Computed values

* amorphous In-Zn oxide (In:Zn = 1:5), O atom (bonded to 1 In and 4 Zn; to 4 Zn without the defect; 3.81 Å from the defect) at an O vacancy holding one H (charge -1; as H on metal; the missing O was bonded to 2 In and 2 Zn; nearest metals Zn at 1.8 Å, In at 2.3 Å, In at 2.4 Å, Zn at 2.7 Å and Zn at 3.6 Å): LAK on r2SCAN geometries (remark: such values missed their lab check; a learned potential made the glass; it may ionize in a larger cell; metals trap two of the electrons, and in HSE06 such forms are almost never as stable as charge +1) ¹⁷O quadrupole coupling C_Q (eQV_zz/h) 2.68 MHz
* a-GaZnO (Ga:Zn = 2:1), O atom (bonded to 2 Ga and 1 Zn; 3.70 Å from the defect) at an O vacancy (charge 0; the missing O was bonded to 3 Ga; nearest metals Ga at 1.4 Å, Ga at 2.2 Å, Ga at 2.8 Å, Zn at 3.3 Å and Ga at 3.3 Å): LAK on r2SCAN geometries (remark: such values missed their lab check; a learned potential made the glass) ¹⁷O quadrupole coupling C_Q (eQV_zz/h) 5.38 MHz
* a-GaZnO (Ga:Zn = 1:2), O atom (bonded to 1 Ga and 2 Zn; 3.85 Å from the defect) at an O vacancy holding two H (charge 0; as two H on metals; the missing O was bonded to 1 Ga and 3 Zn; nearest metals Ga at 1.7 Å, Zn at 2.2 Å, Zn at 2.4 Å, Zn at 2.5 Å and Zn at 3.3 Å): LAK on r2SCAN geometries (remark: such values missed their lab check; a learned potential made the glass; includes a lasting rearrangement of the glass) ¹⁷O quadrupole coupling C_Q (eQV_zz/h) 4.83 MHz
* non-crystalline In–Ga–Zn oxide with [In]:[Ga]:[Zn] = 1:3:6, O atom (bonded to 1 Ga and 2 Zn; 2.82 Å from the defect) at an O vacancy (charge +2; the missing O was bonded to 2 Ga and 1 Zn; nearest metals Ga at 2.0 Å, Zn at 2.5 Å, Zn at 3.1 Å, Ga at 3.2 Å and Zn at 3.4 Å): LAK on r2SCAN geometries (remark: such values missed their lab check; a learned potential made the glass; includes a lasting rearrangement of the glass) ¹⁷O quadrupole coupling C_Q (eQV_zz/h) 4.89 MHz
* non-crystalline In–Ga–Zn oxide with [In]:[Ga]:[Zn] = 1:3:2, O atom (bonded to 1 In, 1 Ga and 2 Zn; 3.86 Å from the defect) at interstitial H (charge +1; as a hydroxyl; nearest metals Ga at 2.3 Å, Zn at 2.4 Å, Zn at 2.5 Å, Zn at 2.7 Å and Ga at 2.9 Å): DFT (r2SCAN) (remark: such values missed their lab check; a learned potential made the glass; includes a lasting rearrangement of the glass; the sign means little, as η is near 1) ¹⁷O quadrupole coupling C_Q (eQV_zz/h) -2.44 MHz, asymmetry parameter of the nuclear quadrupole interaction 0.94
* a-InZnO (In:Zn = 1:1), O atom (bonded to 2 In and 2 Zn at 1.93 to 2.20 Å) (the higher in coupling of 2 such), undefected host, quenched structure no. 7: r2SCAN with semicore states (remark: such values missed their lab check; a learned potential made the glass) ¹⁷O quadrupole coupling C_Q (eQV_zz/h) 1.34 MHz
* amorphous In-Ga-Zn oxide (In:Ga:Zn = 1:2:1), O atom (bonded to 3 In and 1 Ga; 3.22 Å from the defect) at an O vacancy (charge +2; the missing O was bonded to 1 In, 1 Ga and 1 Zn; nearest metals In at 2.1 Å, Zn at 2.3 Å, Ga at 2.6 Å, Ga at 3.7 Å and Ga at 3.9 Å): LAK on r2SCAN geometries (remark: such values missed their lab check; a learned potential made the glass) ¹⁷O quadrupole coupling C_Q (eQV_zz/h) -3.34 MHz
* a-InGaO (In:Ga = 2:1), O atom (bonded to 4 In at 2.07 to 2.28 Å), undefected host, quenched structure no. 8: LAK on r2SCAN geometries (remark: such values missed their lab check; a learned potential made the glass) ¹⁷O quadrupole coupling C_Q (eQV_zz/h) 1.42 MHz
* a-InGaO (In:Ga = 3:1), O atom (bonded to 3 In; 3.68 Å from the defect) at an O vacancy (charge +2; the missing O was bonded to 4 In; nearest metals In at 2.2 Å, In at 2.4 Å, In at 2.7 Å, In at 2.7 Å and In at 3.3 Å): HSE06 on r2SCAN geometries (remark: such values missed their lab check; a learned potential made the glass; includes a lasting rearrangement of the glass) ¹⁷O quadrupole coupling C_Q (eQV_zz/h) 6.31 MHz
* a-InGaO (In:Ga = 1:1), O atom (bonded to 3 Ga; 3.78 Å from the defect) at an O vacancy holding two H (charge +2; as one H on metal and a hydroxyl; the missing O was bonded to 3 In and 1 Ga; nearest metals In at 2.0 Å, In at 2.2 Å, Ga at 2.4 Å, In at 2.8 Å and In at 3.8 Å): DFT (r2SCAN) (remark: such values missed their lab check; a learned potential made the glass) ¹⁷O quadrupole coupling C_Q (eQV_zz/h) 5.30 MHz, asymmetry parameter of the nuclear quadrupole interaction 0.64
* non-crystalline In–Ga–Zn oxide with [In]:[Ga]:[Zn] = 1:4:1, O atom (bonded to 1 In, 1 Ga and 1 Zn at 1.82 to 2.11 Å), undefected host, quenched structure no. 5: LAK on r2SCAN geometries (remark: such values missed their lab check; a learned potential made the glass) ¹⁷O quadrupole coupling C_Q (eQV_zz/h) 4.97 MHz
* amorphous Ga-Zn oxide (Ga:Zn = 5:1), O atom (bonded to 3 Ga; 3.04 Å from the defect) at interstitial H (charge -1; as H on metal; nearest metals Ga at 1.7 Å, Ga at 1.8 Å, Ga at 2.8 Å, Ga at 3.0 Å and Ga at 3.6 Å): HSE06 on r2SCAN geometries (remark: such values missed their lab check; a learned potential made the glass; usually not the lowest form at this charge; includes a lasting rearrangement of the glass) ¹⁷O quadrupole coupling C_Q (eQV_zz/h) 5.11 MHz
* amorphous In-Zn oxide (In:Zn = 1:2), O atom (bonded to 2 In and 2 Zn at 1.96 to 2.20 Å), defect-free, quenched sample 3: LAK on r2SCAN geometries (remark: such values missed their lab check; a learned potential made the glass) ¹⁷O quadrupole coupling C_Q (eQV_zz/h) 2.41 MHz
* a-InGaO (In:Ga = 1:2), O atom (bonded to 2 In and 1 Ga at 1.89 to 2.15 Å), undefected host, quenched structure no. 8: r2SCAN with semicore states (remark: such values missed their lab check; a learned potential made the glass) ¹⁷O quadrupole coupling C_Q (eQV_zz/h) 4.91 MHz
* non-crystalline In–Ga–Zn oxide with [In]:[Ga]:[Zn] = 3:2:1, O atom (bonded to 3 In and 1 Ga at 1.90 to 2.32 Å), undefected host, quenched structure no. 4: r2SCAN with semicore states (remark: such values missed their lab check; a learned potential made the glass) ¹⁷O quadrupole coupling C_Q (eQV_zz/h) 4.57 MHz
* In<sub>2</sub>O<sub>3</sub> with an amorphous structure, O atom (bonded to 3 In; 3.42 Å from the defect) at interstitial H (charge +1; as a hydroxyl; nearest metals In at 2.6 Å, In at 2.7 Å, In at 2.8 Å, In at 2.9 Å and In at 2.9 Å): DFT (r2SCAN) (remark: such values missed their lab check; a learned potential made the glass) ¹⁷O quadrupole coupling C_Q (eQV_zz/h) 6.21 MHz, asymmetry parameter of the nuclear quadrupole interaction 0.19
* non-crystalline In–Ga–Zn oxide with [In]:[Ga]:[Zn] = 3:1:2, O atom (bonded to 4 In; 2.78 Å from the defect) at an O vacancy holding two H (charge +2; as one H on metal and a hydroxyl; the missing O was bonded to 4 In; nearest metals In at 2.1 Å, In at 2.3 Å, In at 2.3 Å, In at 2.6 Å and Ga at 3.5 Å): LAK on r2SCAN geometries (remark: such values missed their lab check; a learned potential made the glass) ¹⁷O quadrupole coupling C_Q (eQV_zz/h) 1.07 MHz
* non-crystalline In–Ga–Zn oxide with [In]:[Ga]:[Zn] = 10:1:1, O atom (bonded to 4 In at 2.09 to 2.25 Å), undefected host, quenched structure no. 5: r2SCAN with semicore states (remark: such values missed their lab check; a learned potential made the glass) ¹⁷O quadrupole coupling C_Q (eQV_zz/h) -2.11 MHz
* amorphous In-Ga-Zn oxide (In:Ga:Zn = 4:1:1), O atom (bonded to 3 In and 1 Zn; 2.73 Å from the defect) at an O vacancy holding two H (charge +2; as one H on metal and a hydroxyl; the missing O was bonded to 3 In; nearest metals In at 2.1 Å, In at 2.1 Å, In at 2.2 Å, In at 3.0 Å and In at 3.5 Å): HSE06 on r2SCAN geometries (remark: such values missed their lab check; a learned potential made the glass; the structure isn't a minimum in HSE06) ¹⁷O quadrupole coupling C_Q (eQV_zz/h) -1.65 MHz
* non-crystalline In–Ga–Zn oxide with [In]:[Ga]:[Zn] = 2:3:1, O atom (bonded to 1 In, 1 Ga and 1 Zn at 1.84 to 2.09 Å), undefected host, quenched structure no. 8: LAK on r2SCAN geometries (remark: such values missed their lab check; a learned potential made the glass) ¹⁷O quadrupole coupling C_Q (eQV_zz/h) 4.63 MHz
* amorphous Ga-Zn oxide (Ga:Zn = 1:5), O atom (of a hydroxyl; neighbours Zn at 2.06 Å (which has 5 O), Zn at 2.07 Å (4 O), Zn at 2.10 Å (3 O); H at 0.970 Å; 0.97 Å from the defect) at interstitial H (charge -1; as a hydroxyl; nearest metals Zn at 2.3 Å, Zn at 2.3 Å, Zn at 2.4 Å, Zn at 2.4 Å and Zn at 2.5 Å): LAK on r2SCAN geometries (remark: such values missed their lab check; a learned potential made the glass; it may ionize in a larger cell; metals trap two of the electrons, and in HSE06 such forms are almost never as stable as charge +1; includes a lasting rearrangement of the glass) ¹⁷O quadrupole coupling C_Q (eQV_zz/h) -5.65 MHz, asymmetry parameter of the nuclear quadrupole interaction 0.56
* low-density a-InGaZnO<sub>4</sub> model with ρ = 5.24 g·cm⁻³, O atom (bonded to 1 Ga and 3 Zn; to 1 Ga and 2 Zn without the defect; 2.57 Å from the defect) at an O vacancy with one H 2.6 Å away (charge -1; as H on metal; the missing O was bonded to 2 In and 2 Zn; the metals nearest to the vacant site are In at 1.6 Å, In at 2.0 Å, Zn at 2.2 Å, Zn at 2.3 Å and Ga at 3.4 Å): LAK on r2SCAN geometries (remark: such values missed their lab check; a learned potential made the glass; metals trap two of the electrons, and in HSE06 such forms are almost never as stable as charge +1) ¹⁷O quadrupole coupling C_Q (eQV_zz/h) 3.69 MHz
* amorphous In-Ga-Zn oxide (In:Ga:Zn = 2:1:2), O atom (bonded to 2 In and 1 Zn; 2.82 Å from the defect) at interstitial H (charge -1; as a hydroxyl; nearest metals In at 2.6 Å, Zn at 2.6 Å, Zn at 2.6 Å, In at 2.7 Å and In at 2.8 Å): LAK on r2SCAN geometries (remark: such values missed their lab check; a learned potential made the glass; it may ionize in a larger cell; metals trap two of the electrons, and in HSE06 such forms are almost never as stable as charge +1) ¹⁷O quadrupole coupling C_Q (eQV_zz/h) 4.76 MHz
* a-InZnO (In:Zn = 2:1), O atom (bonded to 3 In and 1 Zn; 3.32 Å from the defect) at interstitial H (charge +1; as a hydroxyl; nearest metals In at 2.6 Å, In at 2.6 Å, In at 2.6 Å, In at 2.7 Å and Zn at 2.8 Å): HSE06 on r2SCAN geometries (remark: such values missed their lab check; a learned potential made the glass; includes a lasting rearrangement of the glass) ¹⁷O quadrupole coupling C_Q (eQV_zz/h) -2.35 MHz